Computed values

According to DFT-HSE06, La7Pt3 (space group P63mc) (r2SCAN structure) has a ballistic conductance per area (across the (0001) plane) of 0.250 ×10¹⁵ S/m², a ballistic conductance per area (across the (10-10) plane) of 0.198 ×10¹⁵ S/m², a ballistic conductance per area (across the (11-20) plane) of 0.200 ×10¹⁵ S/m² and a ballistic conductance per area (across the (10-11) plane) of 0.234 ×10¹⁵ S/m².

According to DFT-HSE06, AuCu3-type ScPd₃ (r2SCAN structure) has a ballistic conductance per area (across the (001) plane) of 0.473 ×10¹⁵ S/m², a ballistic conductance per area (across the (110) plane) of 0.500 ×10¹⁵ S/m² and a ballistic conductance per area (across the (111) plane) of 0.528 ×10¹⁵ S/m².

According to DFT-HSE06, gamma-TiAl (remark: not checked against measurements) has a ballistic conductance per area (across the (001) plane) of 0.654 ×10¹⁵ S/m², a ballistic conductance per area (across the (100) plane) of 0.781 ×10¹⁵ S/m², a ballistic conductance per area (across the (110) plane) of 0.821 ×10¹⁵ S/m², a ballistic conductance per area (across the (101) plane) of 0.778 ×10¹⁵ S/m², a ballistic conductance per area (across the (111) plane) of 0.819 ×10¹⁵ S/m² and a ballistic conductance per area (mean over all planes) of 0.778 ×10¹⁵ S/m².

At the DFT-r2SCAN level, CsCu₄Se₃ (space group P4/mmm, #123) (r2SCAN structure) shows a ballistic conductance per area (across the (001) plane) of 0.0766 ×10¹⁵ S/m², a ballistic conductance per area (across the (100) plane) of 0.275 ×10¹⁵ S/m², a ballistic conductance per area (across the (110) plane) of 0.266 ×10¹⁵ S/m², a ballistic conductance per area (across the (101) plane) of 0.262 ×10¹⁵ S/m² and a ballistic conductance per area (across the (111) plane) of 0.259 ×10¹⁵ S/m².